Computed values

With HSE06, we obtain for HfZr2 [P6/mmm] (-1.5% biaxial strain in the (0001) plane, other dimensions held) a lowest optical phonon frequency at Γ (imaginary shown as negative) of 118.3 1/cm.